Calculated properties

[HSE06 hybrid DFT] NbMnRhAl (space group F-43m): energy of formation = -0.4 eV per atom
[PET-OMAD-S (machine-learned potential)] AlSb (aluminium antimonide) (space group Cm): energy of formation = 0.2 eV per atom [observed: AlSb (F-43m): formation enthalpy = -50.2 kJ/mol, or -0.26 eV/atom]
[MS-B86bl] HfCuGa (space group Pnma) (remark: doubtful: it includes the strain energy of another functional's geometry): energy of formation = -0.5 eV per atom
[AM05] Ta8Si (space group I4/mmm) (remark: doubtful: it includes the strain energy of another functional's geometry): energy of formation = -0.1 eV per atom
[r2SCAN meta-GGA] Co2B (dicobalt boride) (space group Fddd), magnetic ordering: ferromagnetic: energy of formation = -0.2 eV per atom
[HSE06 hybrid DFT] Ta3Y2S6 (space group R32): energy of formation = -1.4 eV per atom
[PET-MAD-S 1.6 (machine-learned potential)] Hg4CdS3Se2 (space group R3m): energy of formation = -0.2 eV per atom
[optB88-vdW] ScRh2Ga4 (space group R-3m) (remark: doubtful: it includes the strain energy of another functional's geometry): energy of formation = -0.6 eV per atom
[vdW-DF-C09] PBr2 (space group P-1): energy of formation = -0.6 eV per atom
[WC] CdBi2O6 (space group P-31m) (remark: doubtful: it includes the strain energy of another functional's geometry): energy of formation = -0.8 eV per atom
[PET-OMat-S (machine-learned potential)] La2Zn5Ga3 (space group P-4m2): energy of formation = -0.5 eV per atom
[MACE-MPA-0 (machine-learned potential)] TiSi3TaC5 (space group P3m1): energy of formation = -0.2 eV per atom